Simulation summary

PBE gives monoclinic Pb4S3Te (No. 12) a formation energy of -0.49 eV per atom.
PBE predicts that Ga_Zn in wurtzite ZnTe (No. 186) (under +1% of biaxial strain in the (0001) plane, 12.5% Ga) has a lattice constant a of 4.403 Å, a lattice constant c of 7.169 Å, a mean distance from the doped site to its 4 nearest neighbours of 2.802 Å and a change in volume per atom of 0.839 %.
PBE+D3(BJ) predicts that a sheet of VTeSe (P3m1) (2 layers) (remark: doubtful) has a work function of 5.00 eV.
LAK predicts that Bi4S4Br3Cl (Pm) (remark: doubtful: it includes the strain energy of another functional's geometry) has an energy of mixing from BiSBr and BiSCl in the Pnma structure of 1.783 meV/atom.
PET-OMat-S (machine-learned potential) predicts that In3Ga2P4As (R3m) has a bulk modulus of 61 GPa.
WC gives neutral Vac_Sr in orthorhombic SrCu2O3 (No. 65) (36-atom cell, from the pure elements) (remark: doubtful: it includes the strain energy of another functional's geometry) a formation energy of 7.00 eV.
LDA predicts that tetragonal SnSiC2 (No. 115) has an energy of mixing from SiC and SnC in the F-43m structure of 96.55 meV/atom.
PBEsol predicts that orthorhombic Ru2NbVO8 (No. 71) has a density of states within about 0.4 eV of the Fermi level of 0.601 states/eV per atom, a spin polarisation near the Fermi level of 0.72 % and a largest spin moment on one atom of 0.290 μB.